Simulation summary

We ran DFT-LDA on Hg3ZnSeS2Te in Cm and found that its V/N is 26.0 Å^3/atom.
We ran DFT (PBEsol) on AlB2P2Sb in P3m1 and found that its modulus of rigidity (Hill average) is 74.02 GPa, its E_VRH is 180.5 GPa, its elastic stiffness constant C11 is 206.7 GPa, its elastic stiffness constant C12 is 52.38 GPa and its elastic stiffness constant C13 is 47.56 GPa.